{"formula": "orthorhombic intermetallic MgZnLa2Sn2", "sg": "Immm, #71", "xc": "DFT-HSE06", "θ_D from the mean sound velocity [K]": 269.1}